With DFT (PBEsol), we obtain for Li2MgBr2Cl2 (Cmmm) a bulk modulus B of 25 GPa.

Calculations on HfZrRu2Sb2 (P-4m2) with MACE-MPA-0 (machine-learned potential) yield a bulk modulus B of 147 GPa.